Computed values

## YInGa2N4 (space group I-4)
PBEsol results
electron effective mass m*: 0.20 m_e

## LiTaPtHg (space group F4̄3m, #216)
PBEsol results
electron effective mass m*: 2.06 m_e